First-principles data

PBEsol on HSE06 geometries run on α-Al2O3, Mg_Al center, charge 0, spin 1/2, about C1 symmetry, nucleus: Al with 6 O at 1.83 to 1.98 Å, 1.87 Å from the atom with the most spin (remark: the isotropic part lacks core polarization) finished: isotropic ²⁷Al hyperfine coupling a = -16.4 MHz, axial ²⁷Al hyperfine coupling b (A∥ = a + 2b) = 0.44 MHz